Calculated properties

HSE06 ΔSCF on r²SCAN+rVV10 geometries run on SiO2(0001) (α-quartz, 9.7 geminal silanols/nm²), surface O atom (bonded to 2 Si; 1.5 Å below the surface's top heavy atom; one of 7 alike) (remark: its lab check passed, but had no case like this) finished: O 1s core ionization energy (vacuum-level reference, calibrated using one measured peak) = 538.14 eV, O 1s binding energy shift relative to the substrate peak = 0.16 eV
HSE06 ΔSCF on r²SCAN+rVV10 geometries run on bare monoclinic HfO2(-111), surface O atom (bonded to 3 Hf, and to Mo of the adsorbate; 1.0 Å below the adsorbate-free surface's top heavy atom) beside intact adsorbed MoO2Cl2, coverage 0.76 per nm² (remark: its lab check passed, but had no case like this) finished: O 1s binding energy (referenced to the vacuum level of the adsorbate-free surface, calibrated to one measured line) = 535.04 eV, O 1s binding energy shift relative to the substrate peak = -0.44 eV
r²SCAN ΔSCF on r²SCAN+rVV10 geometries run on a-InGaZnO4 (6.9 OH/nm²), surface O atom (bonded to H, Ga and In; donating an H bond to O; 2.7 Å below the surface's top heavy atom) (remark: its lab check passed, but had no case like this; one small patch, and a learned potential made the glass; the surface is metastable, as it has a lower form) finished: O 1s core ionization energy (vacuum-level reference, calibrated using one measured peak) = 535.99 eV, O 1s binding energy shift relative to the substrate peak = 1.44 eV, O 1s initial-state shift vs. the substrate line = 0.50 eV, final-state contribution to the O 1s core-level shift relative to the substrate peak = 0.94 eV
HSE06 ΔSCF on r²SCAN+rVV10 geometries run on Si3N4(0001) (β phase, OH: 6.0 nm⁻², NH: 6.0 nm⁻²), surface O atom (bonded to Si, and to Hf of the adsorbate; accepting an H bond from N; level with the adsorbate-free surface's top heavy atom) beside the adsorbed product of the step O-H* + Hf(NMe2)4 → O-Hf(NMe2)3* + HNMe2, at a coverage of 0.67/nm² (remark: its lab check passed, but had no case like this; the surface is metastable, as it has a lower form; the product may have lower forms) finished: O 1s binding energy (referenced to the vacuum level of the adsorbate-free surface, calibrated to one measured line) = 536.32 eV
RPBE ΔSCF on r²SCAN+rVV10 geometries run on pristine Mo(110), O atom (bonded to C, and to 2 Mo of the surface; one of 2 alike) of intact adsorbed Mo(CO)6, at a coverage of 0.89/nm² (remark: its lab check passed, but had no case like this; partly dissociated, with a bond stretched by over 18%) finished: O 1s XPS peak position on a Fermi-referenced binding-energy scale calibrated with one measured line = 531.20 eV
PBEsol ΔSCF on r²SCAN+rVV10 geometries run on Ru(0001), with a quarter layer of O in hcp hollows (2×2), O atom (bonded to Ru) of intact adsorbed RuO4, coverage 0.99 per nm² (remark: its lab check passed, but had no case like this; partly dissociated, with a bond stretched by over 18%; at best metastable, as a reacted form is lower) finished: O 1s XPS peak position on a Fermi-referenced binding-energy scale calibrated with one measured line = 529.88 eV
r²SCAN ΔSCF on r²SCAN+rVV10 geometries run on a-Al2O3 (7.2 OH/nm²), surface O atom (bonded to H, and to C of the adsorbate; donating an H bond to O; 1.1 Å below the adsorbate-free surface's top heavy atom) beside reacted C2H2 (turned into C2H3O (with OH from the slab, on Al)), at a coverage of 0.90/nm² (remark: one small patch, and a learned potential made the glass; the surface is metastable, as it has a lower form; other products may be lower) finished: O 1s binding energy (referenced to the vacuum level of the adsorbate-free surface, calibrated to one measured line) = 537.88 eV, O 1s binding energy shift relative to the substrate peak = 1.85 eV, O 1s initial-state shift vs. the substrate line = 1.35 eV, final-state contribution to the O 1s core-level shift relative to the substrate peak = 0.50 eV
r²SCAN ΔSCF on r²SCAN+rVV10 geometries run on Ir(111)-(2×2) with 0.25 ML of O in fcc sites, surface O atom (bonded to 2 Ir, and to B of the adsorbate; 0.3 Å above the adsorbate-free surface's top heavy atom) beside intact adsorbed BF3, at a coverage of 0.98/nm² (remark: its lab check passed, but had no case like this; a bond of the surface opens) finished: O 1s XPS peak position on a Fermi-referenced binding-energy scale calibrated with one measured line = 529.89 eV
RPBE ΔSCF on r²SCAN+rVV10 geometries run on pristine W(110), O atom (bonded to H and C, and to W of the surface; donating an H bond to O) of intact adsorbed hexafluoroacetylacetone (enol), at a coverage of 0.88/nm² (remark: its lab check passed, but had no case like this) finished: O 1s XPS peak position on a Fermi-referenced binding-energy scale calibrated with one measured line = 532.80 eV
HSE06 ΔSCF on r²SCAN+rVV10 geometries run on pristine monoclinic ZrO2(-111), surface O atom (bonded to 2 Zr, and to Hf of the adsorbate; 0.1 Å above the adsorbate-free surface's top heavy atom) beside intact adsorbed Hf(NEtMe)4, at a coverage of 0.75/nm² (remark: its lab check passed, but had no case like this) finished: O 1s binding energy (referenced to the vacuum level of the adsorbate-free surface, calibrated to one measured line) = 534.56 eV, O 1s binding energy shift relative to the substrate peak = -0.62 eV
r²SCAN ΔSCF on r²SCAN+rVV10 geometries run on hydroxylated h-La2O3(0001) with 10.0 OH nm⁻², O atom (in CH3O3S; bonded to S, and to La of the surface; accepting an H bond from O) of the adsorbed product of the step OH* + MeSO3H → O3SMe* + H2O, at a coverage of 0.83/nm² (remark: its lab check passed, but had no case like this; one of several forms of this termination; the surface is metastable, as it has a lower form; the product may have lower forms; a little less sure, as it converged slowly) finished: O 1s binding energy (referenced to the vacuum level of the adsorbate-free surface, calibrated to one measured line) = 536.13 eV
r²SCAN ΔSCF on r²SCAN+rVV10 geometries run on clean RuAl(110) slab, O atom (bonded to N, and to Ru of the surface) of intact adsorbed N2O, at a coverage of 1.00/nm² (remark: its lab check passed, but had no case like this; at best metastable, as a reacted form is lower) finished: O 1s XPS peak position on a Fermi-referenced binding-energy scale calibrated with one measured line = 530.21 eV